{"compound": "ScAl7N8", "space_group": "Cm", "system": "Mo on Sc's site, an ordered alloy", "method": "r²SCAN", "remark": "the spin is unsure", "local moment on the Mo atom (charge +1, in its PAW sphere) [μB]": 1.59, "local moment on the Mo atom (charge -2, in its PAW sphere) [μB]": 3.07}